Simulation summary

* Al2SiTe in #122: AMSET without the carriers' screening of phonons (r2SCAN's bands fitted to HSE06's, with spin-orbit coupling) hole mobility at 900 K (AMSET) 33 cm² V⁻¹ s⁻¹, p-type PF_max (AMSET, 900 K) 43.0 μW/(cm K²), S (AMSET, p = 10¹⁹ cm⁻³, T = 900 K) 470 μV K⁻¹, maximum p-type thermoelectric figure of merit at 900 K (assumed κ_L) 1.54, AMSET hole mobility along the second-best axis at 900 K 36 cm² V⁻¹ s⁻¹, polar optical phonon scattering rate of holes in the pure crystal at 900 K 73.6 per ps
* ordered CdTe0.5S0.5 in #156: AMSET without the carriers' screening of phonons (r2SCAN's bands fitted to HSE06's, with spin-orbit coupling) hole mobility at 900 K (AMSET) 14 cm² V⁻¹ s⁻¹, p-type PF_max (AMSET, 900 K) 6.1 μW/(cm K²), S (AMSET, p = 10¹⁹ cm⁻³, T = 900 K) 363 μV K⁻¹, maximum p-type thermoelectric figure of merit at 900 K (assumed κ_L) 0.44, AMSET hole mobility along the second-best axis at 900 K 21 cm² V⁻¹ s⁻¹, polar optical phonon scattering rate of holes in the pure crystal at 900 K 221.0 per ps
* In4Ba5Te4S7 in #44: AMSET without the carriers' screening of phonons (r2SCAN's bands fitted to HSE06's, with spin-orbit coupling) hole mobility at 900 K (AMSET) 2 cm² V⁻¹ s⁻¹, p-type PF_max (AMSET, 900 K) 1.1 μW/(cm K²), S (AMSET, p = 10¹⁹ cm⁻³, T = 900 K) 388 μV K⁻¹, maximum p-type thermoelectric figure of merit at 900 K (assumed κ_L) 0.10, AMSET hole mobility along the second-best axis at 900 K 2 cm² V⁻¹ s⁻¹, polar optical phonon scattering rate of holes in the pure crystal at 900 K 718.5 per ps
* ZnAlPSe in Pca21, temperature: 900, bands: hse06, carriers: holes, doping: 19: AMSET without the carriers' screening of phonons (r2SCAN's bands fitted to HSE06's, with spin-orbit coupling) hole mobility at 900 K (AMSET) 8 cm² V⁻¹ s⁻¹, AMSET hole mobility along the second-best axis at 900 K 8 cm² V⁻¹ s⁻¹, relative contribution of polar optical phonons to hole scattering in the pure crystal at 900 K 94 %, polar optical phonon scattering rate of holes in the pure crystal at 900 K 201.1 per ps, hole mobility at p = 10¹⁹ cm⁻³ and 900 K (AMSET) 7 cm² V⁻¹ s⁻¹, electrical conductivity σ computed with AMSET for 10¹⁹ cm⁻³ hole doping at 900 K 11 S/cm
* TaI4 in #12: AMSET without the carriers' screening of phonons (r2SCAN's bands fitted to HSE06's, with spin-orbit coupling) hole mobility at 900 K (AMSET) 7 cm² V⁻¹ s⁻¹, p-type PF_max (AMSET, 900 K) 6.6 μW/(cm K²), S (AMSET, p = 10¹⁹ cm⁻³, T = 900 K) 434 μV K⁻¹, maximum p-type thermoelectric figure of merit at 900 K (assumed κ_L) 0.50, AMSET hole mobility along the second-best axis at 900 K 3 cm² V⁻¹ s⁻¹, polar optical phonon scattering rate of holes in the pure crystal at 900 K 214.7 per ps
* TiBa4O6 in #167: AMSET without the carriers' screening of phonons (r2SCAN's bands fitted to HSE06's, with spin-orbit coupling) hole mobility at 900 K (AMSET) 0.0 cm² V⁻¹ s⁻¹, p-type PF_max (AMSET, 900 K) 1.0 μW/(cm K²), S (AMSET, p = 10¹⁹ cm⁻³, T = 900 K) 505 μV K⁻¹, maximum p-type thermoelectric figure of merit at 900 K (assumed κ_L) 0.08, AMSET hole mobility along the second-best axis at 900 K 0.0 cm² V⁻¹ s⁻¹, polar optical phonon scattering rate of holes in the pure crystal at 900 K 1182.8 per ps
* Mg3SeS2 in C2/c, temperature: 900, bands: hse06, carriers: holes, doping: 19: AMSET without the carriers' screening of phonons (r2SCAN's bands fitted to HSE06's, with spin-orbit coupling) hole mobility at 900 K (AMSET) 2 cm² V⁻¹ s⁻¹, AMSET hole mobility along the second-best axis at 900 K 2 cm² V⁻¹ s⁻¹, relative contribution of polar optical phonons to hole scattering in the pure crystal at 900 K 96 %, polar optical phonon scattering rate of holes in the pure crystal at 900 K 663.1 per ps, hole mobility at p = 10¹⁹ cm⁻³ and 900 K (AMSET) 2 cm² V⁻¹ s⁻¹, electrical conductivity σ computed with AMSET for 10¹⁹ cm⁻³ hole doping at 900 K 3 S/cm
* SrLiSb in #62: AMSET without the carriers' screening of phonons (r2SCAN's bands fitted to HSE06's, with spin-orbit coupling) hole mobility at 900 K (AMSET) 18 cm² V⁻¹ s⁻¹, p-type PF_max (AMSET, 900 K) 6.9 μW/(cm K²), S (AMSET, p = 10¹⁹ cm⁻³, T = 900 K) 338 μV K⁻¹, maximum p-type thermoelectric figure of merit at 900 K (assumed κ_L) 0.44, AMSET hole mobility along the second-best axis at 900 K 16 cm² V⁻¹ s⁻¹, polar optical phonon scattering rate of holes in the pure crystal at 900 K 240.0 per ps
* AgLaOS in #129, temperature: 900, bands: hse06, carriers: holes, doping: 19: AMSET without the carriers' screening of phonons (r2SCAN's bands fitted to HSE06's, without spin-orbit coupling) hole mobility at 900 K (AMSET) 2 cm² V⁻¹ s⁻¹, AMSET hole mobility along the second-best axis at 900 K 3 cm² V⁻¹ s⁻¹, relative contribution of polar optical phonons to hole scattering in the pure crystal at 900 K 99 %, polar optical phonon scattering rate of holes in the pure crystal at 900 K 703.1 per ps, hole mobility at p = 10¹⁹ cm⁻³ and 900 K (AMSET) 2 cm² V⁻¹ s⁻¹, electrical conductivity σ computed with AMSET for 10¹⁹ cm⁻³ hole doping at 900 K 3 S/cm
* cristobalite-like GeSe2 in #122: AMSET without the carriers' screening of phonons (r2SCAN's bands fitted to HSE06's, with spin-orbit coupling) hole mobility at 900 K (AMSET) 4 cm² V⁻¹ s⁻¹, p-type PF_max (AMSET, 900 K) 8.0 μW/(cm K²), S (AMSET, p = 10¹⁹ cm⁻³, T = 900 K) 494 μV K⁻¹, maximum p-type thermoelectric figure of merit at 900 K (assumed κ_L) 0.51, AMSET hole mobility along the second-best axis at 900 K 4 cm² V⁻¹ s⁻¹, polar optical phonon scattering rate of holes in the pure crystal at 900 K 317.9 per ps
* BeMgSi2P4 in #82: AMSET without the carriers' screening of phonons (r2SCAN's bands fitted to HSE06's, with spin-orbit coupling) hole mobility at 900 K (AMSET) 20 cm² V⁻¹ s⁻¹, p-type PF_max (AMSET, 900 K) 41.7 μW/(cm K²), S (AMSET, p = 10¹⁹ cm⁻³, T = 900 K) 547 μV K⁻¹, maximum p-type thermoelectric figure of merit at 900 K (assumed κ_L) 1.83, AMSET hole mobility along the second-best axis at 900 K 20 cm² V⁻¹ s⁻¹, polar optical phonon scattering rate of holes in the pure crystal at 900 K 85.9 per ps
* BeMgSi2Sb4 in #82: AMSET without the carriers' screening of phonons (r2SCAN's bands fitted to HSE06's, with spin-orbit coupling) hole mobility at 900 K (AMSET) 170 cm² V⁻¹ s⁻¹, p-type PF_max (AMSET, 900 K) 53.7 μW/(cm K²), S (AMSET, p = 10¹⁹ cm⁻³, T = 900 K) 393 μV K⁻¹, maximum p-type thermoelectric figure of merit at 900 K (assumed κ_L) 2.12, AMSET hole mobility along the second-best axis at 900 K 166 cm² V⁻¹ s⁻¹, polar optical phonon scattering rate of holes in the pure crystal at 900 K 16.6 per ps